Computed values

Mg2OSe (Pmmn), Cl on O's site / r2SCAN with HSE06 band edges / (+1/0) thermodynamic transition level above the valence band edge: 3.55 eV / (+1/0) thermodynamic transition level below the conduction band edge: 0.02 eV
YAgW2O8 (C2/m), (110) surface, ending in O over O and YAgO2 / DFT (r2SCAN) / calculated forbidden gap width at the crystal surface: 3.33 eV